Crystal & Symmetry & Theory & Mean imaginary dielectric constant ε₂ due to interband transitions at wavelengths of 800 to 2500 nm \\
\hline
Ba3IrCl2 & C2/m & r²SCAN+rVV10 & 2.6 \\